Simulation summary

DFT (r2SCAN) gives S_{O}-F_{O} in low quartz (silica) (charge -1, atom: S with 2 Si at 2.03 to 2.30 Å and 1 O at 2.62 Å, part of the defect) a Bader charge of S (ground state) of -1.35 e.
DFT (r2SCAN) predicts that cleavage through a sheet of interstitial H in the (0001) plane of Ru [P63/mmc] (3.95 H per nm² or 1 per 4 primitive cells of the plane, neutral cell, cut between atomic planes 2.13 Å apart) has a traction (at a rigid opening of 2.2 Å) of 6.25 GPa.
r²SCAN+rVV10 predicts that a Pt atom (bonded to 4 C, and to Si of the surface) of intact adsorbed Pt(MeCp)Me3 on bare NiSi(010), in the setting Pnma, whose b is the shortest axis (coverage 0.89 per nm²) (remark: the thin slab distorts; the surface is metastable, as it has a lower form; partly dissociated, with a bond stretched by over 18%; at best metastable, as a reacted form is lower) has a shortest bond length Pt-C of 2.04 Å, a longest bond length Pt-C of 2.32 Å, a bond length Pt-Si (to the surface) of 2.47 Å and a height above the adsorbate-free surface's top heavy atom of 2.6 Å.
DFT (r2SCAN) gives an O atom (bonded to 2 Ga and 1 Zn; 2.85 Å from the defect) at an O vacancy holding one H (charge +1; as H on metal; the missing O was bonded to 1 In, 2 Ga and 1 Zn; nearest metals Ga at 1.7 Å, In at 2.5 Å, Ga at 2.6 Å, Zn at 2.7 Å and Ga at 3.4 Å) in InGaZnO₄ (amorphous, low density, 5.53 g/cm³) (remark: such values missed their lab check; a learned potential made the glass) a quadrupole coupling C_Q of ¹⁷O of 5.26 MHz and a field-gradient asymmetry η of 0.56.
hybrid DFT (HSE06) gives near-interface regular oxygen atom, a-Al₂O₃ on a-InGa₃Zn₂O₈ (2.4 Å into the amorphous InGa3Zn2O8 from interface 1, total charge +1, reaction: O-H → H on another O, sought towards the channel's middle) (remark: one path at one site in one model; not checked against measurements) a forward barrier of 0.05 eV, a reverse barrier of 0.18 eV and a reaction energy (final less initial state) of -0.13 eV.
HSE06 on r²SCAN geometries gives an O atom (bonded to 1 In and 3 Zn; 3.10 Å from the defect) at an O vacancy (charge 0; the missing O was bonded to 1 In and 3 Zn; nearest metals In at 1.9 Å, Zn at 2.0 Å, Zn at 2.5 Å, Zn at 2.6 Å and Zn at 3.3 Å) in amorphous In-Zn-O with In:Zn = 1:2 (remark: such values missed their lab check; a learned potential made the glass; the structure isn't a minimum in HSE06; includes a lasting rearrangement of the glass) a quadrupole coupling C_Q of ¹⁷O of 2.93 MHz.
hybrid DFT (HSE06) gives YNiC2 [Amm2] (r2SCAN structure, axes a < b < c) (remark: the lattice has imaginary phonons at 295 K in one or more functionals) a ballistic conductance per area (across the (111) plane) of 0.417 ×10¹⁵ S/m².
DFT (PBEsol) gives the [1-10] asymmetric tilt grain boundary Σ11 (554)//(-1-18) of fcc aluminum (remark: the same calculation in r2SCAN missed its lab check) a grain boundary energy of 0.397 J/m².
r²SCAN+rVV10 predicts that atomic sulfur adsorbed on the clean (111) facet of Rh (coverage of 1.01 nm⁻²) has a deformation energy of the surface of 0.15 eV, an interaction energy of the deformed adsorbate and surface of -5.89 eV, a nonlocal dispersion term of the adsorption energy of -0.21 eV, a zero-point energy change on adsorption of 0.05 eV and a highest harmonic wavenumber of the adsorbate of 387 cm-1.
DFT (r2SCAN) predicts that wurtzite-structure AlN with 41.7% of its cation sites occupied by Sc ((0001)-oriented film at -3% biaxial strain, single Al₂₈Sc₂₀N₄₈ special quasirandom structure) (remark: the same calculation in r2SCAN+rVV10 missed its lab check) has an optical permittivity perpendicular to c of 5.10 and an optical permittivity along c of 5.29.
rev-vdW-DF2 gives SiClOCH₃* on Si-terminated TaSi₂(10-12) a Si-Cl bond length within the adsorbate of 2.10 Å.
rev-vdW-DF2//r²SCAN+rVV10 predicts that the reaction [C5H14NSi]* + Mo(NMe2)4 → NMe2* + [C5H14NSi]Mo(NMe2)3* (Mo(NMe2)4 = tetrakis(dimethylamido)molybdenum) at a full inhibitor layer of (dimethylamino)trimethylsilane (bound by SiMe3(NMe2) → SiC5H14N* + ½ H2; 2.0 per nm²) on bare W(110) (1.48 nm² cell) (remark: not checked against measurements) has a transition-state energy (relative to the separated reactants) of 2.24 eV, an activation barrier (from the adsorbed state) of 2.77 eV and a reaction energy (from the separated reactants to the adsorbed products) of 0.54 eV.
ωB97M-V//ωB97X-D3(BJ) predicts that the gas-phase dissociation BF(NH2)2⁺ → B(NH2)2 + F⁺ (remark: not checked against measurements) has a dissociation energy at 0 K of 15.05 eV.
scalar-relativistic r²SCAN gives the Mo + La system (two neutral atoms in free space) (lowest-lying state found, classical elastic scattering, repulsive part of the interaction, Mo initially at rest, vs. La lab kinetic energy) (remark: not checked against measurements) a nuclear stopping cross section (at 245 eV) of 614 eV Å², a nuclear stopping cross section (at 734 eV) of 1220 eV Å², a nuclear stopping cross section (at 2448 eV) of 2300 eV Å² and a nuclear stopping cross section (at 7343 eV) of 3750 eV Å².
DFT (r2SCAN) gives Mo substituting for Si at the coincidence interface of tetragonal MoSi2(110) with Ta-terminated WC-type TaN(0001) (most stable site, one antisite atom per 0.71 nm², matched at 4:9 surface cells, rotated by 0.1°, TaN strained by 2.8% and 2.5%) (remark: an idealized interface, with no sites tried inside the TaN) a shortest Mo-Si distance from the antisite atom of 2.56 Å, a shortest Mo-Ta distance from the antisite atom of 2.65 Å, a shortest Mo-Mo distance from the antisite atom of 2.68 Å, a Bader charge of the Mo antisite atom of 0.01 e, a Hirshfeld magnetic moment of the Mo antisite atom of 0.00 μB and a Voronoi volume of the Mo antisite atom of 14.8 Å³.
DFT (PBEsol) gives PdSiY [No. 59] (geometry optimized at the r²SCAN level, axis convention a < c < b) a ballistic conductance per area (across the (111) plane) of 0.337 ×10¹⁵ S/m².
rev-vdW-DF2 gives the reaction Al(CH3)* → Al* + CH3* on Al/Co-terminated CoAl(110) a Al-C distance in the transition state (breaking bond) of 2.38 Å, a magnitude of the transition state's imaginary frequency (rigid slab) of 174 cm-1, a net Bader charge on the adsorbate in the transition state of 0.43 e and a zero-point correction to the forward barrier of -0.05 eV.
ωB97X-D3(BJ) predicts that gaseous WCl3(OH) (name: trichloro(hydroxo)tungsten) has a shortest W-Cl distance (center to ligand) of 2.259 Å, a longest W-Cl distance (center to ligand) of 2.266 Å, a W-O distance of 1.872 Å, a smallest Cl-W-Cl angle of 104 degrees, a largest Cl-W-Cl angle of 115 degrees and a smallest Cl-W-O angle of 104 degrees.
rev-vdW-DF2 predicts that the reaction HBr* → Br* + H* on Si-terminated C54-TiSi2(111) precovered with 18.4 Si per nm² (simulation cell of 1.36 nm² in the surface plane) (remark: the surface itself rearranges; the layer rearranges into a lower form than its reference; the layer is metastable; a lower path, on which other bonds change too, may exist) has a Br-H distance in the transition state (breaking bond) of 1.63 Å, a magnitude of the transition state's imaginary frequency (rigid slab) of 38 cm-1, a net Bader charge on the adsorbate in the transition state of -0.25 e and a zero-point correction to the forward barrier of -0.04 eV.
DFT (r2SCAN) gives the point defect Cu_{Mo} in molybdenum (Mo) [No. 229] (remark: the same calculation in PBEsol missed its lab check) an isotropic principal value of the elastic dipole (positive if it expands the crystal) of -5.4 eV.
transition-state theory on rev-vdW-DF2//r²SCAN+rVV10 predicts that the reaction HfCp(OMe)3 → Hf(C5H5)(OMe)2* + OMe* (HfCp(OMe)3 = (cyclopentadienyl)trimethoxohafnium) on amorphous TiO2 with 4.1 OH per nm² (1.46 nm² cell, gas at 10 Pa) (remark: this method missed its lab check on sticking probabilities; one patch of a glass that a learned potential made; the saddle may be that of another motion; with estimated vibrations) has a log10 of the rate constant of the reaction from the adsorbed state in s⁻¹ (250 °C) of 8.7.
PBE0-D3(BJ)//ωB97X-D3(BJ) gives the gas-phase ion-pair formation e⁻ + Mo(PMe3)2 → Mo(PMe3)⁻ + PMe3⁺ + e⁻ (remark: not checked against measurements) a thermochemical threshold energy at 0 K of 8.42 eV.
ωB97M-V//ωB97X-D3(BJ) predicts that gaseous Zr(NEt2) (name: (diethylamido)zirconium) has a Zr 4d share of the extra electron's orbital in the relaxed anion of 91 %, a share of the extra electron's orbital in the relaxed anion that lies outside the free atoms' occupied shells of 6 % and a root-mean-square radius of the extra electron's orbital in the relaxed anion of 1.7 Å.
DFT (r2SCAN) gives an O atom (bonded to 4 Zn; 3.07 Å from the defect) at an O vacancy holding one H (charge +1; as H on metal; the missing O was bonded to 1 In and 3 Zn; nearest metals In at 2.0 Å, Zn at 2.1 Å, Zn at 2.2 Å, Zn at 2.7 Å and Zn at 3.2 Å) in amorphous In-Ga-Zn oxide (In:Ga:Zn = 3:1:1) (remark: such values missed their lab check; a learned potential made the glass; the sign means little, as η is near 1) a quadrupole coupling C_Q of ¹⁷O of -0.85 MHz and a field-gradient asymmetry η of 0.97.
LAK on r²SCAN geometries gives an O atom (bonded to 2 In and 2 Ga; to 1 In and 2 Ga without the defect; 2.96 Å from the defect) at an O vacancy (charge 0; the missing O was bonded to 3 In; nearest metals In at 1.7 Å, In at 1.9 Å, In at 2.6 Å, Ga at 3.4 Å and Ga at 3.5 Å) in amorphous In-Ga-O with In:Ga = 1:1 (remark: such values missed their lab check; a learned potential made the glass) a quadrupole coupling C_Q of ¹⁷O of -2.66 MHz.
DFT (r2SCAN) predicts that a Zn atom (bonded to 4 O; 3.57 Å from the defect) at an O vacancy holding one H (charge +1; as H on metal; the missing O was bonded to 1 In, 1 Ga and 2 Zn; nearest metals Ga at 1.9 Å, Zn at 2.0 Å, Zn at 2.4 Å, In at 2.8 Å and Zn at 3.6 Å) in amorphous In-Ga-Zn oxide (In:Ga:Zn = 1:3:6) (remark: such values missed their lab check; a learned potential made the glass) has a quadrupole coupling C_Q of ⁶⁷Zn of 17.8 MHz and a field-gradient asymmetry η of 0.27.
rev-vdW-DF2 gives a 3-layer stack of MoSi2N4 in AbBcBbA BcCaCcB CbBaBbC stacking (stacking written from the bottom layer up, anion sites capitalized) (remark: not checked against measurements) a mean electrostatic potential at layer 2's atoms minus layer 1's (from the bottom) of 138.2 mV and a mean electrostatic potential at layer 3's atoms minus layer 2's (from the bottom) of -0.7 mV.
r²SCAN+rVV10 gives an O vacancy near the interface of amorphous SiO₂ on single-layer MoS₂ (2.5 Å into the amorphous SiO2 from interface 1, total charge 0, reaction: Si-Si + HF → Si-F + H-Si) (remark: one path at one site in one model; only H's modes are counted; not checked against measurements) a zero-point correction to the forward barrier (with hydrogen) of -0.146 eV, a zero-point correction to the forward barrier (with deuterium) of -0.103 eV, a zero-point correction to the reverse barrier (with hydrogen) of -0.090 eV, a zero-point correction to the reverse barrier (with deuterium) of -0.063 eV, a zero-point correction to the reaction energy (with hydrogen) of -0.057 eV and a zero-point correction to the reaction energy (with deuterium) of -0.040 eV.
DFT (r2SCAN) gives Hᵢ-B_{Al} in wurtzite aluminum nitride [No. 186] (charge -1, Cs symmetry, local vibrational mode: the 5th highest of 5, mostly of atoms other than the defect's H and B, in a phonon gap) a share of the mode's kinetic energy (on an N 1.64 Å from the defect's B, the highest in share of 3 such) of 0.10, a share of the mode's kinetic energy (on the defect's B) of 0.09, a share of the mode's kinetic energy (on an N 1.64 Å from the defect's B, the 2nd highest in share of 3 such) of 0.07, a share of the mode's kinetic energy (on a nearby Al, the higher in share of 2 such) of 0.06, a share of the mode's kinetic energy (on a nearby Al, the lower in share of 2 such) of 0.06 and a share of the mode's kinetic energy (on an N 1.64 Å from the defect's B, the 3rd highest in share of 3 such) of 0.04.
r²SCAN+rVV10 predicts that Co_3/ML-MoSe₂ (ML = monolayer) (remark: this method missed its lab check; reactions weren't searched for, so a lower one may exist) has an energy of a form that breaks surface bonds, relative to the lowest intact form of -2.40 eV.
hybrid DFT (HSE06) predicts that an interstitial H defect in the near-interface region of a HfO₂/SiO₂/Si₀.₅Ge₀.₅(001) stack with the Si₀.₅Ge₀.₅ strained to match Si (6.7 Å into the Si0.5Ge0.5 from interface 1, the upper (001) face of Si0.5Ge0.5 against SiO2, bonded to 1 Ge + 1 Si at charge +1, bonded to 1 Si at charge -1) (remark: one site in one model; one charge is only metastable; this method missed its lab check) has a transition level above valence band of Si0.5Ge0.5 (0/-1) of -0.02 eV, a transition level below conduction band of Si0.5Ge0.5 (0/-1) of 0.75 eV, a transition level above valence band of amorphous SiO2 (0/-1) of 4.49 eV, a transition level below conduction band of amorphous SiO2 (0/-1) of 2.98 eV, a transition level above valence band of amorphous HfO2 (0/-1) of 3.71 eV and a transition level below conduction band of amorphous HfO2 (0/-1) of 1.84 eV.
hybrid DFT (HSE06) gives the point defect Siᵢ in 2H-tungsten diselenide a distance from the Si atom to its nearest neighbour, Se (charge 0) of 2.09 Å and a distance from the Si atom to its nearest neighbour, Se (charge -2) of 2.09 Å.